melt-quenched amorphous zirconium scandium hafnium oxynitride (Sc/(Zr+Sc+Hf) = 0.21, Hf/(Zr+Sc+Hf) = 0.12, N/(N+O) = 0.49) was studied in r2SCAN+rVV10 (remark: a learned potential made the glass), where its high-frequency dielectric constant ε_∞ equals 6.25 and its static relative permittivity equals 31.2.
melt-quenched amorphous Ge0.06Te0.77S0.17 was studied in r2SCAN+rVV10 (remark: a learned potential made the glass; the alloy has partly unmixed; this method failed its lab check; its conductivities tend to be low), where its AF thermal conductivity at 100 K equals 0.131 W/(m K), its AF thermal conductivity at 150 K equals 0.135 W/(m K), its AF thermal conductivity at 200 K equals 0.137 W/(m K), its AF thermal conductivity at 250 K equals 0.138 W/(m K), its AF thermal conductivity at 400 K equals 0.139 W/(m K) and its AF thermal conductivity at 500 K equals 0.139 W/(m K).
melt-quenched amorphous silicon-nitrogen-hydrogen (43.4 at.% Si, 51.9 at.% N and 4.7 at.% H, mass density 2.8 g cm⁻³) was studied in r2SCAN+rVV10 (remark: a learned potential made the glass; this method failed its lab check; its conductivities tend to be low), where its Allen–Feldman (AF) thermal conductivity at room temperature equals 1.29 W/(m K) and its thermal diffusivity coefficient at room temperature equals 0.645 mm²/s.
Within r2SCAN with HSE06's shift, melt-quenched amorphous Sb0.4Te0.29Se0.31 (remark: a learned potential made the glass; this method failed a lab check: Tauc gap, between like materials) is found to have a theoretical Tauc-plot optical bandgap of 0.907 eV.